Simulation summary

formula & symmetry & case & functional & electron affinity [eV] \\
\hline
Ti$_2$GeO$_6$ & P4$_2$/mnm, tetragonal & (001) slab, thickness t = 8.8 Å & r2SCAN meta-GGA & 4.70 \\